Formula & Space group & Case & Method & Remark & Result \\
\hline
MgZn7Se8 & F-43m & Pd on Mg's site, an ordered alloy & hybrid DFT (HSE06) & - & r$_{min}$(Pd–Se), charge state q = +1 2.47 angstrom; Pd dopant offset from the lattice site at q = +1 0.03 angstrom; r$_{min}$(Pd–Se), charge state q = 0 2.48 angstrom; Pd dopant offset from the lattice site at q = 0 0.13 angstrom; r$_{min}$(Pd–Se), charge state q = -1 2.48 angstrom; Pd dopant offset from the lattice site at q = -1 0.06 angstrom \\
bare bixbyite In2O3(111) & - & surface In atom (bonded to 5 O, and to O of the adsorbate; 1.2 Å below the adsorbate-free surface's top heavy atom; one of 2 alike) beside intact adsorbed hexafluoroacetylacetone (enol), coverage 0.56 per nm² & PBEsol ΔSCF on r2SCAN+rVV10 geometries & its lab check passed, but had no case like this; its calibration, in a metal, may not carry over & In 3d5/2 binding energy (referenced to the vacuum level of the adsorbate-free surface, calibrated to one measured line) 449.42 eV \\
N$_2$H$_4$* → 2 NH$_2$* on Cp-precovered Rh(211) (1.7 Cp/nm²) & - & periodic surface cell of 1.78 square nanometres & optB88-vdW//rev-vdW-DF2 & not checked against measurements; the search may have missed a lower arrangement of the layer & energy change of the surface reaction, each species adsorbed on its own -2.27 eV \\
CHCCCO* → CHCC* + CO* on Ir(100) & - & - & harmonic transition-state theory on optB88-vdW//rev-vdW-DF2 & the same calculation in rev-vdW-DF2 missed its lab check on barriers & decadic logarithm of the forward rate coefficient in s⁻¹ at 200 °C 9.1; decadic logarithm of the forward rate coefficient in s⁻¹ at 300 °C 9.9; decadic logarithm of the forward rate coefficient in s⁻¹ at 400 °C 10.4; lg(k$_{rev}$/s⁻¹) at 300 °C, site-normalised, unit coverages 2.8 \\
aqueous-phase scission of the indium–antimony bond in In(OH)$_2$(H$_2$O)-SbH$_2$ (a molecular model for InSb) by HCl & - & 3 additional explicit water molecules, 1 M preassociated etchant, incoming ligand binds to the metal first & ωB97M-V/C-PCM//B3LYP-D4 & this method missed its lab check; includes the metal's uptake of water; the metal may hold too few waters & Gibbs free energy of the second intermediate (bond intact, new non-water ligand on the metal) relative to the separated reactants at 25 °C -12.2 kJ mol⁻¹ \\
monoclinic HfO$_2$ & - & nitrogen–calcium defect pair (NO–CaHf), charge 0, spin 1/2, on the O site with 3 Hf at a mean 2.08 Å, about C1 symmetry, nucleus: Hf with 7 O at 2.07 to 2.24 Å and 1 N at 2.28 Å, 2.28 Å from the atom with the most spin & hybrid DFT (HSE06) & - & spin density integrated over the atom's Voronoi cell -0.009 electrons; p contribution to the site's PAW-sphere spin magnetisation -0.001 electrons; d-projected spin magnetization within the atom's PAW sphere -0.010 electrons \\
an O vacancy near the interface of orthorhombic Hf0.5Zr0.5O2(100) on amorphous Al2O3 & - & 5.9 Å into the orthorhombic Hf0.5Zr0.5O2 from interface 1, at a site bonded to 1 Hf + 2 Zr & hybrid DFT (HSE06) & one site in one model; the defect moves or rebonds away from this site; this method missed its lab check & trap energy above the o-Hf$_{0.5}$Zr$_{0.5}$O$_2$ valence band maximum, +2/0 transition 4.49 eV; E$_{CBM}$(orthorhombic Hf$_{0.5}$Zr$_{0.5}$O$_2$) − ε(+2/0) 1.07 eV; Fermi level above the amorphous Al$_2$O$_3$ VBM at which charge states +2 and 0 have equal formation energy 4.28 eV; (+2/0) charge transition level below the CBM of amorphous Al$_2$O$_3$ 1.16 eV \\
0.5 ML O(3-fold hollow)/W(110)-(2×1) & - & N atom (in H3N2; bonded to H and N, and to 2 W of the surface) of the adsorbed product of the step N2H4 → NHNH2* + H* (N2H4 dissociates at a bond to H), coverage 0.88 × 10¹⁴ cm⁻² & r2SCAN ΔSCF on r2SCAN+rVV10 geometries & its lab check passed, but had no case like this; the product may have lower forms & BE(N 1s) relative to the Fermi edge with single-line experimental calibration 399.50 eV \\
In-Ga-Zn oxide (amorphous, 4:1:1 metal atomic ratio) & - & O atom (bonded to 1 In, 1 Ga and 2 Zn; 3.88 Å from the defect) at interstitial H (charge -1; as H on metal; nearest metals In at 1.8 Å, Zn at 2.0 Å, In at 2.6 Å, Ga at 3.0 Å and Ga at 3.2 Å) & LAK on r2SCAN geometries & such values missed their lab check; a learned potential made the glass; usually not the lowest form at this charge & ¹⁷O C_Q 2.39 MHz \\
aqueous reaction of water with the TiO$_2$ model cluster Ti(OH)$_3$-OTi(OH)$_3$ that breaks the Ti–O bond & - & no additional explicit H2O molecules, 1 mol/L etchant, hydrolytic route & PBE0-D3(BJ)/SMD//B3LYP-D4 & this method missed its lab check; includes the metal's uptake of water; the metal may hold too few waters; forms with a further bridge, which can be much lower, were left out & Gibbs energy change ΔG for forming the prereaction complex from the separated reactants at 25 °C -1.4 kJ mol⁻¹; activation free energy ΔG‡ for breaking the Ti-O bond at 25 °C (referenced to infinitely separated reactants) 47.4 kJ mol⁻¹; product-complex free energy at 25 °C, referenced to the free reactants 29.7 kJ mol⁻¹ \\
In-Ga-Zn oxide (amorphous, 1:3:2 metal atomic ratio) & - & O atom (bonded to 2 Ga and 1 Zn; 3.83 Å from the defect) at an O vacancy with one H 3.9 Å away (charge -1; as H on metal; the missing O was bonded to 1 Ga and 3 Zn; the metals nearest to the vacant site are Ga at 1.6 Å, Zn at 1.6 Å, Ga at 2.0 Å, Ga at 3.2 Å and Ga at 3.3 Å) & DFT (r2SCAN) & such values missed their lab check; a learned potential made the glass; it may ionize in a larger cell; metals trap two of the electrons, and in HSE06 such forms are almost never as stable as charge +1 & ¹⁷O C_Q 4.86 MHz; η$_Q$ 0.70 \\
diamond cubic Si & Fd-3m & In on Si's site next to Te on Si's site, in its lowest form at each charge & DFT (r2SCAN) & - & relaxation volume at charge +1, Fermi level at the top of the valence band 24.4 Å³; ΔV$_{rel}$ (q = +1, E$_F$ = E$_C$) 21.5 Å³; strain derivative of the defect formation energy, dE_f/dε, for biaxial tension in the (001) plane, q = +1, E$_F$ at the VBM -186 meV/%; lowest slope of formation energy vs. tensile strain among defect orientations, uniaxial stress along [110], charge +1, Fermi level at the valence band maximum -94 meV/%; strain coefficient of the formation energy (tension positive) for uniaxial loading along [110] with free lateral relaxation, most positive over orientations, charge +1, Fermi level at E$_V$ -80 meV/% \\